Calculated properties

Crystal	Space group	Method	Volume [Å³ per atom]
TiMnIrGe	F-43m	HISS	13.1